DFT (LDA) predicts that CaTlSbBr5Cl (P1) (remark: doubtful: it includes the strain energy of another functional's geometry) has a ΔEf of -1.41 eV atom⁻¹.
r2SCAN+D3(BJ) predicts that Zr2S3Te (P3m1) has a ΔEf of -1.66 eV atom⁻¹.
RPA@r2SCAN predicts that silver thioaluminate (P3m1) has a ΔEf of -0.97 eV atom⁻¹.
DFT-PBEsol gives CdHgZn2Te3Se (Cm) a ΔEf of -0.35 eV atom⁻¹.
DFT-r2SCAN gives LaBiO2Cl2 (P4mm) a ΔEf of -2.48 eV atom⁻¹.
DFT-PBEsol gives Pb2Ge2S3Se (R-3m) a ΔEf of -0.39 eV atom⁻¹.
DFT-HSE06 predicts that CuNiBi2In8 (I4/mmm) has a ΔEf of -0.02 eV atom⁻¹.
PET-OMAD-S (machine-learned potential) predicts that InGa4P3As2 (R3m) has a ΔEf of -0.31 eV atom⁻¹.
rMS-RPBEl predicts that Ti2Al (P6_3/mmc) has a ΔEf of -0.31 eV atom⁻¹.
r2SCAN+rVV10 predicts that KGaO2 (Pna21) has a ΔEf of -2.08 eV atom⁻¹.
DFT-HSE06 predicts that Ti2TaBi (P4/mmm) (remark: doubtful: it includes the strain energy of another functional's geometry) has a ΔEf of -0.13 eV atom⁻¹.
DFT-r2SCAN gives Ti2Ni3 (C2/m) a ΔEf of -0.35 eV atom⁻¹.
DFT-PBEsol predicts that RbAg2Cl3 (Immm) has a ΔEf of -0.96 eV atom⁻¹.
vdW-DF3-opt2 predicts that La6P4TeSe (C2/m) has a ΔEf of -1.73 eV atom⁻¹.
DFT (LDA) predicts that LaCuAs (P63/mmc) has a ΔEf of -0.96 eV atom⁻¹.
DFT-HSE06 gives HfCuGaAl (Pmmm) (remark: doubtful: it includes the strain energy of another functional's geometry) a ΔEf of -0.42 eV atom⁻¹.
optB88-vdW predicts that RbLiZnS2 (C2/c) has a ΔEf of -1.28 eV atom⁻¹.
DFT-HSE06 gives Mg4LaGa3 (P4/mmm) a ΔEf of -0.37 eV atom⁻¹.
DFT-r2SCAN predicts that NaIrS2 (P-3m1) has a ΔEf of -0.87 eV atom⁻¹.
DFT (LDA) predicts that InGa2NAs2 (Imm2) (remark: doubtful: it includes the strain energy of another functional's geometry) has a ΔEf of -0.15 eV atom⁻¹.
DFT (LDA) gives MgYPdRh (F-43m) (remark: doubtful: it includes the strain energy of another functional's geometry) a ΔEf of -0.70 eV atom⁻¹.
rVV10 gives HfSnSe2Te2 (P-3m1) a ΔEf of -0.53 eV atom⁻¹.
DFT-r2SCAN gives Sc3AlN (P63/mmc) a ΔEf of -1.10 eV atom⁻¹.
PET-OMAD-S (machine-learned potential) predicts that Cu2HgPbS2Se2 (Fmm2) has a ΔEf of -0.20 eV atom⁻¹.